First-principles data

HSE06 gives an O vacancy in amorphous InGaZnO4 (mean over 5 sites with 1 In + 1 Ga + 2 Zn around the O site) (remark: a learned potential made the glass; not checked against measurements; the RPA puts such levels lower in energy; some of its traps are shallow in r2SCAN, and may ionise in a larger cell) an ε(+2/0) below the CBM, with both charge states at the same site of -0.30 eV.